Calculated properties

1. Ta2CSeS (P321): r2SCAN+rVV10 computed E_gap 0.05 eV
2. Li2BaTiSe4 (I-42m): HSE computed E_gap 2.53 eV
3. lithium magnesium scandium telluride LiMgScTe3 (#182): HSE computed E_gap 1.47 eV
4. Cs2Ta3IO12 (#212): r²SCAN computed E_gap 3.18 eV
5. CuMg30InV16O72 (#143): HSE computed E_gap 1.86 eV
6. YRhTe (F-43m): HSE computed E_gap 0.97 eV
7. Zn2TeS (#160): HSE computed E_gap 1.28 eV [measured: ZnS0.5Te0.5 (alloy): band gap = 2.36 eV]
8. La6O8(O2) (#12): HSE computed E_gap 5.14 eV
9. WO3 (P63): HSE computed E_gap 3.35 eV [measured: WO3 (phase not stated): band gap = 2.8 eV (orthorhombic)]
10. calcium aluminum arsenide Ca3AlAs3 (#62): HSE computed E_gap 1.35 eV
11. aluminum molybdenum rhenium nitride Al6Mo8ReN18 (#38): r²SCAN computed E_gap 0.00 eV
12. lead palladium zirconium oxide Pb16PdZr15O48 (#146): HSE computed E_gap 3.08 eV
13. lithium copper arsenide Li2CuAs (#216): DD-r2SCANH with spin-orbit coupling computed E_gap 1.37 eV
14. Ti2VP3O14 (R-3): r2SCAN+U computed E_gap 2.82 eV
15. Si2BP (#122): GW (G0W0@r2SCAN) computed E_gap 1.07 eV
16. ThMo6Se6S2 (#148): DD-RSH-CAM with spin-orbit coupling computed E_gap 1.13 eV
17. magnesium iron oxide MgFeO2 (#141): HSE computed E_gap 2.91 eV
18. Ag2HgSnSeS3 (#8): HSE computed E_gap 0.80 eV
19. Pb2BeSi2O7 (#136): DD-r2SCANH with spin-orbit coupling computed E_gap 5.43 eV
20. Al2Te2Se (#9): HSE computed E_gap 2.73 eV
21. indium vanadium oxide InV2O4 (#141): r²SCAN computed E_gap 0.00 eV
22. NaTaW2N4 (R-3m): r2SCAN+rVV10 computed E_gap 0.00 eV
23. Mg5Ta4O15 (P3): HSE computed E_gap 5.43 eV
24. Ba3In(BO3)3 (#148): HSE computed E_gap 5.45 eV
25. calcium tantalum oxide Ca3Ta2O8 (#2): HSE computed E_gap 5.62 eV
26. CsSbSe2 (P-3m1): HSE computed E_gap 2.76 eV
27. thallium copper vanadium selenide Tl2CuVSe4 (#5): DD-r2SCANH with spin-orbit coupling computed E_gap 1.46 eV
28. Ba2(BO3)Br (P-3m1): HSE computed E_gap 4.91 eV
29. Rh5AgIn6 (Pmmm): HSE computed E_gap 0.00 eV
30. half-Heusler VFeSb: HSE computed E_gap 0.00 eV
31. BaLa2Co2ThO8 (P4/mmm): HSE computed E_gap 2.48 eV
32. KCo2Ge2 (I4/mmm): r²SCAN computed E_gap 0.00 eV